* tetragonal Pd2PtCu [P4/mmm]: r²SCAN+rVV10 density of states within about 0.2 eV of the Fermi level 1.414 states/eV per atom, mean Fermi velocity 2.771 10⁵ m/s
* CsKNaSb [P-3m1], -4.5% uniaxial strain along [11-20], other dimensions held: rMGGAC calculated band gap 1.3 eV